Task: estimate the r2SCAN meta-GGA result for Nb₂Pd₈Pt (C2/m).
Answer: stiffness matrix element C46 6.1 GPa

Task: estimate the r2SCAN meta-GGA result for La₂AlP₃ (C2/c).
Answer: stiffness matrix element C11 88.2 GPa, stiffness matrix element C12 46.3 GPa, stiffness matrix element C13 46.7 GPa, stiffness matrix element C22 141 GPa, stiffness matrix element C23 50.1 GPa and stiffness matrix element C33 145 GPa

Q: What does r2SCAN+rVV10 give for RbSnS₄ (P2₁/c)?
A: The stiffness matrix element C11 is 36.8 GPa, the stiffness matrix element C12 is 15.8 GPa, the stiffness matrix element C13 is 14.7 GPa, the stiffness matrix element C22 is 70.6 GPa, the stiffness matrix element C23 is 16.6 GPa and the stiffness matrix element C33 is 23.5 GPa.

Task: estimate the r2SCAN meta-GGA result for LaRh3Ga2 (P6/mmm).
Answer: stiffness matrix element C11 245 GPa, stiffness matrix element C12 79.3 GPa, stiffness matrix element C13 115 GPa, stiffness matrix element C33 276 GPa and stiffness matrix element C44 74.3 GPa

Q: What does r2SCAN+rVV10 give for Cs₃Bi₂ (C2/c)?
A: The stiffness matrix element C44 is 6.2 GPa, the stiffness matrix element C55 is 5.3 GPa, the stiffness matrix element C66 is 6.8 GPa, the stiffness matrix element C15 is -0.1 GPa, the stiffness matrix element C25 is 1.9 GPa and the stiffness matrix element C35 is 0.4 GPa.

Task: estimate the r2SCAN meta-GGA result for K₂Cu₃P₄O₁₂F₄ (P2₁/c).
Answer: stiffness matrix element C46 1.7 GPa

Task: estimate the r2SCAN meta-GGA result for SrIn2Ga2 (I4/mmm).
Answer: stiffness matrix element C11 70.6 GPa, stiffness matrix element C12 45.4 GPa, stiffness matrix element C13 28.4 GPa, stiffness matrix element C33 100 GPa, stiffness matrix element C44 29.0 GPa and stiffness matrix element C66 24.9 GPa

Task: estimate the r2SCAN meta-GGA result for Ag3Al4 (C2/m).
Answer: stiffness matrix element C11 163 GPa, stiffness matrix element C12 77.2 GPa, stiffness matrix element C13 65.1 GPa, stiffness matrix element C22 138 GPa, stiffness matrix element C23 73.9 GPa and stiffness matrix element C33 172 GPa

Q: What does r2SCAN meta-GGA give for Ta₃SnB₂ (P6₃/mmc)?
A: The stiffness matrix element C11 is 318 GPa, the stiffness matrix element C12 is 99.7 GPa, the stiffness matrix element C13 is 152 GPa, the stiffness matrix element C33 is 324 GPa and the stiffness matrix element C44 is 142 GPa.

Task: estimate the r2SCAN+U result for MgCoP₂O₇ (P1̄).
Answer: stiffness matrix element C45 -12.3 GPa, stiffness matrix element C46 1.4 GPa and stiffness matrix element C56 -0.6 GPa

Task: estimate the r2SCAN+U result for MgMnSiO₅ (P1̄).
Answer: stiffness matrix element C11 286 GPa, stiffness matrix element C12 99.5 GPa, stiffness matrix element C13 57.9 GPa, stiffness matrix element C22 292 GPa, stiffness matrix element C23 96.7 GPa and stiffness matrix element C33 283 GPa

Q: What does r2SCAN meta-GGA give for La₂NiN₃ (Immm)?
A: The stiffness matrix element C11 is 237 GPa, the stiffness matrix element C12 is 101 GPa, the stiffness matrix element C13 is 97.8 GPa, the stiffness matrix element C22 is 324 GPa, the stiffness matrix element C23 is 89.7 GPa and the stiffness matrix element C33 is 274 GPa.